Simulation summary

Task: estimate the DFT-HSE06 result for ordered Ge₁.₅Si₁.₅N₄ (Pm).
Answer: calculated max. energy gap near EF 4.516 eV and calculated gap between the highest occupied and lowest unoccupied levels 4.516 eV

Q: What does SCAN give for V(Se) (q = 0) in ordered WSe₀.₅Te₁.₅ (P3m1) (24-atom simulation cell)?
A: The calculated max. energy gap near EF is 0.456 eV and the calculated gap between the highest occupied and lowest unoccupied levels is 0.456 eV.